Computed values

Crystal & System & Theory & Remark & Result \\
\hline
gaseous Co(SiCl3)⁻ & quartet, anion of: (trichlorosilyl)cobalt & ωB97X-D3(BJ) & a ground state's spin is unsure & Co-Si distance 2.364 Å \\
reaction of Co(CH2CHCH2)(CO)3 with SiH4 to form Co(SiH3)(CO)3 and CH3CHCH2 in the gas phase & - & ωB97X-D3(BJ) & - & Co-Si distance (new bond in the first product) 2.32 Å; Co-Si Mayer bond order (new bond in the first product) 0.73; Hirshfeld charge on the Co in the first product -0.08 e; H-C distance (new bond in the second product) 1.10 Å; H-C Mayer bond order (new bond in the second product) 0.96 \\
gas-phase silylation Co(tmeda)Cl2 + SiH4 → Co(tmeda)(SiH3)Cl + HCl & tmeda: tetramethylethylenediamine & ωB97X-D3(BJ) & - & Co-Si distance (new bond in the first product) 2.40 Å; Co-Si Mayer bond order (new bond in the first product) 0.90; Hirshfeld charge on the Co in the first product 0.17 e; H-Cl distance (new bond in the second product) 1.28 Å; H-Cl Mayer bond order (new bond in the second product) 0.99 \\